Q: What does ωB97M-V//r2SCAN+rVV10 give for the etch step *Ga + *AsH2 + HBr(g) → *Ga-Br + AsH3(g) (HBr turning AsH2 into AsH3; once the site has reacted with 1 HBr) on (110) surface of GaAs capped with one OH on each top-layer Ga and one H on each top-layer As (1.35 nm² cell) (remark: not checked against measurements; the surface is metastable, as it has a lower form)?
A: The energy of the separated products relative to the separated reactants is -0.32 eV.

Q: What does DFT-HSE06 give for Ca-doped polar orthorhombic Hf<sub>0.75</sub>Zr<sub>0.25</sub>O<sub>2</sub> (Pca2₁) with Ca on 6.25% of cation sites and charge-compensating vacancies on 3.12% of O sites (stress-free, one quasi-random Hf23Zr7Ca2O62 cell, single domain, axis 1 the long one and 3 along the polarization as counted from fluorite) (remark: not checked against measurements)?
A: The piezoelectric coefficient e<sub>33</sub> is -1.00 C m⁻², the piezoelectric coefficient e<sub>31</sub> is -1.30 C m⁻², the piezoelectric coefficient e<sub>32</sub> is -1.40 C m⁻², the piezoelectric coefficient e<sub>15</sub> is -0.24 C m⁻² and the piezoelectric coefficient e<sub>24</sub> is 0.48 C m⁻².

Q: What does optB88-vdW//rev-vdW-DF2 give for the reaction ZrCpCl3* + Al(CH3)3* → Al(CH3)3Cl* + ZrCpCl2* on Al-terminated D023-ZrAl3(110) (remark: this method puts whole depositions too far uphill)?
A: The reaction energy for separately adsorbed reactants and products is 0.08 eV.

Task: estimate the binary-encounter-Bethe (BEB) theory on G0W0 levels//ωB97X-D3(BJ) result for gaseous PMe2(OSiMe3) (name: dimethyl(trimethylsiloxy)phosphine) (remark: this method missed its lab check).
Answer: maximum total electron-impact ionization cross section 24.8 Å²

Task: estimate the DFT-r2SCAN result for Pt diffusing interstitially in NiSi<sub>2</sub> (Fm-3m, no. 225) (remark: not checked against measurements).
Answer: migration energy for three-dimensional diffusion 2.42 eV and formation energy of the highest transition state for Pt migration, referenced to bulk Pt 3.49 eV

Task: estimate the r2SCAN-D4//ωB97X-D3(BJ) result for the reactant complex of the gas-phase abstraction Ta(CH3)3Cl2 + GeH3 → Ta(CH3)3Cl + GeH3Cl (doublet) (remark: not checked against measurements; strong spin-orbit coupling is left out).
Answer: enthalpy relative to the separated reactants at 298 K -8.3 kJ mol⁻¹

Task: estimate the DFT-r2SCAN result for interstitial H near the interface of SiO2 on relaxed Si0.75Ge0.25(001) (0.2 Å into the Si0.75Ge0.25 from interface 1, bonded to 2 Si at charge +1, bonded to 1 Si at charge -1, Fermi level at the VBM of Si0.75Ge0.25, against H2 molecules) (remark: one site in one model; its depth differs with its charge; not checked against measurements).
Answer: E<sub>form</sub>(q = -1) 1.69 eV

Q: What does PBEsol on HSE06 geometries give for the (Be<sub>Ga</sub> + F<sub>O</sub>) complex in β-Ga<sub>2</sub>O<sub>3</sub> (charge +1, spin 1/2, on the Ga site with 4 O at a mean 1.84 Å and the O site with 3 Ga at a mean 1.91 Å, about C1 symmetry, nucleus: F with 1 Be at 1.71 Å, part of the defect, 2.63 Å from the atom with the most spin) (remark: in a test radical the isotropic part was over 25% off the all-electron value)?
A: The a<sub>iso</sub>(¹⁹F) is 1.15 MHz and the ¹⁹F axial hyperfine parameter (A∥ − a<sub>iso</sub>)/2 is 16.1 MHz.

Q: What does DFT-r2SCAN give for the (Li<sub>Ga</sub> + S<sub>N</sub>) complex in wurtzite GaN (P6<sub>3</sub>mc, no. 186) (charge -1, atom: Ga with 3 N at 1.92 to 1.93 Å and 1 S at 2.22 Å, 2.2 Å from the defect)?
A: The ground-state partial charge on gallium from Bader analysis is 1.54 e and the Ga Bader charge variation ΔQ with respect to the perfect lattice is -0.07 e.

Q: What does PBEsol on HSE06 geometries give for the (C<sub>Si</sub> + S<sub>O</sub>) complex in low quartz (SiO<sub>2</sub>) (charge -1, spin 1/2, about C1 symmetry, nucleus: S with 1 Si at 1.97 Å, part of the defect, 3.05 Å from the atom with the most spin) (remark: a lower, rearranged state exists)?
A: The quadrupole coupling constant (QCC) eQV_zz/h for sulfur-33 is -16.2 MHz and the local spin population from Voronoi analysis is 0.009 electrons.

Q: What does HSE06 on r2SCAN geometries give for an O atom (bonded to 2 Ga and 1 Zn; 3.25 Å from the defect) at interstitial H (charge -1; as a hydroxyl; nearest metals Zn at 2.2 Å, Zn at 2.3 Å, Zn at 2.4 Å, Zn at 2.5 Å and Zn at 2.8 Å) in gallium zinc oxide (amorphous, 1 Ga per 1 Zn) (remark: such values missed their lab check; a learned potential made the glass; metals trap two of the electrons; includes a lasting rearrangement of the glass)?
A: The C_Q(¹⁷O) is 6.09 MHz.

Q: What does DD-r2SCAN give for the (Al<sub>Hf</sub> + S<sub>O</sub>) complex in monoclinic HfO<sub>2</sub> (in its lowest form at each charge) (remark: not checked against measurements)?
A: The V<sub>rel</sub> (q = +3, E<sub>F</sub> = VBM) is -0.2 Å3, the Ω<sub>rel</sub> for q = +3 with E<sub>F</sub> at the conduction-band minimum is 3.5 Å3, the strain derivative of the defect formation energy, dE_f/dε, for biaxial tension in the (001) plane, q = +3, E<sub>F</sub> at the VBM is -104 meV/% and the strain derivative of the defect formation energy under uniaxial tension along [100], charge state +3, Fermi level at the VBM is 76 meV/%.

Q: What does ωB97M-V/SMD//B3LYP-D4 give for the aqueous-phase hydrolysis of the In-As linkage by H<sub>3</sub>O⁺ in the In(OH)<sub>2</sub>(H<sub>2</sub>O)-AsH<sub>2</sub> cluster representing InAs (no further explicit waters, etchant at 1 mol/L, hydrolysis) (remark: this method missed its lab check; the metal has fewer neighbors than in many solids, so may react far more easily than its film; the metal may hold too few waters; with so few waters the barrier may be far off; ωB97M-V's barriers on metals are below measured ones)?
A: The effective activation Gibbs energy at 25 °C (maximum rise above the lowest preceding minimum, reactants included) is 124.6 kJ mol⁻¹ and the base-10 logarithm of the per-bond Eyring rate in s⁻¹ at 25 °C and an etchant concentration of 1 mol L⁻¹ is -9.0.

Task: estimate the PBEsol on rescaled r2SCAN geometries result for the substitutional Zr-F pair (both on Cu sites) in Cu (Fm-3m, no. 225) (108-site supercell, 4.24 Å apart, on lattice sites 3.57 Å apart, sharing no host neighbours) (remark: the same calculation in r2SCAN missed its lab check on indium's pairs in Cu and Ag; the interaction reaches far, so further shells and periodic images may matter).
Answer: binding energy of the complex (positive if association is favoured) -0.110 eV

Q: What does LAK on r2SCAN geometries give for an O atom (bonded to 3 Ga at 1.90 to 1.92 Å) in amorphous Ga-Zn oxide (Ga:Zn = 2:1) (defect-free, quenched sample 7) (remark: such values missed their lab check; a learned potential made the glass)?
A: The C_Q(¹⁷O) is 5.91 MHz.

Task: estimate the RPBE result for phosphorus diffusion along the Σ=5 (001) twist boundary of face-centred cubic Ir (remark: the same calculation in r2SCAN missed its lab check).
Answer: Arrhenius activation energy for diffusion along [310], including any point-defect formation term 1.81 eV, Arrhenius activation energy for diffusion along [-130], including any point-defect formation term 1.80 eV, activation energy difference relative to bulk diffusion, along the easiest direction -0.26 eV and difference between grain-boundary and bulk activation energies plus segregation energy (lowest-barrier direction) -1.70 eV